DFT results

compound	symmetry	theory	result
Bi4Ti3O12	Aea2	r²SCAN	mean Bader effective charge QB of Bi 1.98 e; mean Bader effective charge QB of Ti 2.31 e; mean Bader effective charge QB of O -1.24 e
PdAuZn5	P4/mmm, No. 123	r²SCAN	mean Bader effective charge QB of Pd -0.80 e; mean Bader effective charge QB of Au -0.88 e; mean Bader effective charge QB of Zn 0.34 e
SrMnZrN3	P21/m, No. 11	r²SCAN	mean Bader effective charge QB of Sr 1.49 e; mean Bader effective charge QB of Mn 1.26 e; mean Bader effective charge QB of Zr 2.30 e; mean Bader effective charge QB of N -1.68 e
Ba2CePtO6	Fm-3m	r²SCAN	mean Bader effective charge QB of Ba 1.59 e; mean Bader effective charge QB of Ce 2.27 e; mean Bader effective charge QB of Pt 1.63 e; mean Bader effective charge QB of O -1.18 e
MgAl2Te3Se	P1	r2SCAN+rVV10	mean Bader effective charge QB of Mg 1.61 e; mean Bader effective charge QB of Al 2.06 e; mean Bader effective charge QB of Te -1.40 e; mean Bader effective charge QB of Se -1.53 e
ordered Mg0.5Cd0.5Se	P3m1, No. 156	r2SCAN+rVV10	mean Bader effective charge QB of Mg 1.67 e; mean Bader effective charge QB of Cd 0.80 e; mean Bader effective charge QB of Se -1.24 e
Y6GeS5	C2/m, No. 12	r²SCAN	mean Bader effective charge QB of Y 1.75 e; mean Bader effective charge QB of Ge -2.19 e; mean Bader effective charge QB of S -1.66 e
Ni4CuSb	C2/m, No. 12	r²SCAN	mean Bader effective charge QB of Ni -0.08 e; mean Bader effective charge QB of Cu 0.02 e; mean Bader effective charge QB of Sb 0.30 e
Ti4Ge2CO	P-3m1	r²SCAN	mean Bader effective charge QB of Ti 1.42 e; mean Bader effective charge QB of Ge -1.08 e; mean Bader effective charge QB of C -2.02 e; mean Bader effective charge QB of O -1.50 e
Sr7La	Fm-3m, No. 225	r²SCAN	mean Bader effective charge QB of Sr 0.34 e; mean Bader effective charge QB of La -2.39 e
BaScSe2	R-3m	r2SCAN+rVV10	mean Bader effective charge QB of Ba 1.23 e; mean Bader effective charge QB of Sc 1.69 e; mean Bader effective charge QB of Se -1.46 e
LiBa2AgO4	P4/mmm, No. 123	r²SCAN	mean Bader effective charge QB of Li 0.91 e; mean Bader effective charge QB of Ag 0.98 e; mean Bader effective charge QB of Ba 1.54 e; mean Bader effective charge QB of O -1.24 e
Li4PdP2S8	P-1, No. 2	r²SCAN	mean Bader effective charge QB of Li 0.90 e; mean Bader effective charge QB of Pd 0.39 e; mean Bader effective charge QB of P 1.57 e; mean Bader effective charge QB of S -0.89 e
Bi3Zn2Ta3O14	R-3m	r²SCAN	mean Bader effective charge QB of Bi 2.03 e; mean Bader effective charge QB of Zn 1.38 e; mean Bader effective charge QB of Ta 3.05 e; mean Bader effective charge QB of O -1.29 e
C10H6N2O4Se2	P21/c, No. 14	r2SCAN+rVV10	mean Bader effective charge QB of C 0.59 e; mean Bader effective charge QB of H 0.07 e; mean Bader effective charge QB of O -1.20 e; mean Bader effective charge QB of N -1.29 e; mean Bader effective charge QB of Se 0.53 e
BiNb2O6	C2/m, No. 12	r²SCAN	mean Bader effective charge QB of Bi 2.02 e; mean Bader effective charge QB of Nb 2.68 e; mean Bader effective charge QB of O -1.23 e
CsCl-type RbCl	-	r2SCAN+rVV10	mean Bader effective charge QB of Rb 0.85 e; mean Bader effective charge QB of Cl -0.85 e
Co2Pd2O7	Fd-3m, No. 227	r2SCAN+U	mean Bader effective charge QB of Co 1.53 e; mean Bader effective charge QB of Pd 1.54 e; mean Bader effective charge QB of O -0.88 e
Sr3Ni2Ge3	Cmcm, No. 63	r²SCAN	mean Bader effective charge QB of Sr 1.31 e; mean Bader effective charge QB of Ni -0.59 e; mean Bader effective charge QB of Ge -0.91 e
La2MgCrO6	P-1	r2SCAN+U	mean Bader effective charge QB of La 2.15 e; mean Bader effective charge QB of Mg 1.75 e; mean Bader effective charge QB of Cr 2.08 e; mean Bader effective charge QB of O -1.35 e
Sc3TiNi4	P4/mmm, No. 123	r²SCAN	mean Bader effective charge QB of Sc 1.48 e; mean Bader effective charge QB of Ti 1.36 e; mean Bader effective charge QB of Ni -1.45 e
LaY2Pd2AgIn3	Amm2	r²SCAN	mean Bader effective charge QB of La 1.41 e; mean Bader effective charge QB of Y 1.68 e; mean Bader effective charge QB of Pd -1.44 e; mean Bader effective charge QB of Ag -0.85 e; mean Bader effective charge QB of In -0.35 e
Hf2ZrPd4As4	Pm, No. 6	r²SCAN	mean Bader effective charge QB of Hf 1.76 e; mean Bader effective charge QB of Zr 1.66 e; mean Bader effective charge QB of Pd -0.47 e; mean Bader effective charge QB of As -0.83 e
Li2CaSi	Pmmn, No. 59	r²SCAN	mean Bader effective charge QB of Li 0.84 e; mean Bader effective charge QB of Ca 1.34 e; mean Bader effective charge QB of Si -3.03 e
KAgP2O6	P21/c, No. 14	r²SCAN	mean Bader effective charge QB of K 0.90 e; mean Bader effective charge QB of Ag 0.73 e; mean Bader effective charge QB of P 3.85 e; mean Bader effective charge QB of O -1.56 e
W4Al17	C2/c, No. 15	r²SCAN	mean Bader effective charge QB of W -3.92 e; mean Bader effective charge QB of Al 0.92 e
CsSrCrCl6	P312	r2SCAN+U+rVV10	mean Bader effective charge QB of Cs 0.90 e; mean Bader effective charge QB of Sr 1.63 e; mean Bader effective charge QB of Cr 1.68 e; mean Bader effective charge QB of Cl -0.70 e
YCoGa3	Pnma, No. 62	r²SCAN	mean Bader effective charge QB of Y 1.59 e; mean Bader effective charge QB of Co -0.69 e; mean Bader effective charge QB of Ga -0.30 e
NbVNi2	P4/mmm, No. 123	r²SCAN	mean Bader effective charge QB of Nb 0.76 e; mean Bader effective charge QB of V 0.78 e; mean Bader effective charge QB of Ni -0.77 e
C15 NpFe2	Fd-3m	r²SCAN	mean Bader effective charge QB of Np 0.73 e; mean Bader effective charge QB of Fe -0.37 e
Sm3TlC	Pm-3m, No. 221	r²SCAN	mean Bader effective charge QB of Sm 1.42 e; mean Bader effective charge QB of Tl -2.15 e; mean Bader effective charge QB of C -2.12 e
Y4RuAl	C2/c	r²SCAN	mean Bader effective charge QB of Y 1.20 e; mean Bader effective charge QB of Ru -2.47 e; mean Bader effective charge QB of Al -2.32 e